crystal & case & method & remark & log10(s$_{r}$) at 300 °C, with s$_{r}$ the reactive sticking coefficient without blocking by the layer \\
\hline
loss of one H atom from adsorbed CH$_{3}$CH(CH$_{3}$)OH to the Ir(111) surface, leaving CH$_{3}$C(CH$_{3}$)OH* and H*, at a fluorine precoverage of 11.6 atoms per nm² & surface cell area 1.03 nm² & harmonic transition-state theory on optB88-vdW//rev-vdW-DF2 & the same calculation in rev-vdW-DF2 missed its lab check on clean surfaces' barriers; the barrier may be too low, as DFT didn't follow the whole path; any barrier to entering the layer is left out; may be too fast, as any rise to the separated fragments isn't counted & 0.0 \\
reaction Ru(cymene)(tmm)* → Ru(cyclo[C(CH(CH3)2)CHCHC(CH2)CHCH])(tmm)* + H* on Ru(0001) precovered with 10.1 H per nm² & 1.59 nm² cell, cymene: p-cymene, tmm: trimethylenemethane & harmonic transition-state theory on RPBE//rev-vdW-DF2 & the search may have missed a lower arrangement of the layer; any barrier to entering the layer is left out; may be too fast, as any rise to the separated fragments isn't counted & -20.1 \\
SiH$_{2}$I$_{2}$(a) → SiH$_{2}$I(a) + I(a) on Si-terminated t-MoSi$_{2}$(112) predosed to a coverage of 12.1 O atoms/nm² & surface cell area 1.24 nm² & harmonic transition-state theory on RPBE//rev-vdW-DF2 & the layer has a lower arrangement that the search missed; the barrier may be too high, as the path starts above the reactants' lowest state; the surface itself rearranges; the layer rearranges into a higher form than its reference, and a lower one may exist; may include a further rebuilding of the surface & -38.5 \\
loss of one O atom from adsorbed MoOCl$_{4}$ to the Mo(110) surface, leaving MoCl$_{4}$* and O*, at a hydrogen precoverage of 10.7 atoms per nm² & surface cell area 1.12 nm² & harmonic transition-state theory on rev-vdW-DF2 & this method missed its lab check on clean surfaces' barriers; the layer rearranges into a higher form than its reference, and a lower one may exist; no saddle, as the path falls straight to the products; may be too fast, as any rise to the separated fragments isn't counted & 0.0 \\